TlLi₃Te₃ (space group Pm3̄m, No. 221), Pb_{Tl} defect, on 1 of 8 sublattice sites by PBEsol (remark: doubtful: it includes the strain energy of another functional's geometry) -> substitution energy -0.26 eV
PtSSe (space group C2/m, No. 12), Sb_{S} defect, on 1 of 12 sublattice sites by PBE+D3(BJ) -> substitution energy 0.11 eV
InGaZnO4 (space group R3m), Cd substituting for Ga, 1 in 4 by PET-OMat-S (machine-learned potential) -> substitution energy 3.54 eV
Ru₃Ta (space group Pm3̄m, No. 221), vanadium atom occupying a Ta lattice site, on 1 of 8 sublattice sites by r2SCAN -> substitution energy 0.49 eV